Crystal & Symmetry & System & Theory & E_surf [J/m2] \\
\hline
Pd8AuIn2(110) & C2/m, No. 12 & 7.7 Å thick film & GGA-PBEsol & 1.7 \\
Fe5Al4Si(101) & P4/mmm, No. 123 & 5.5 Å thick film & GGA-PBEsol & 2.6 \\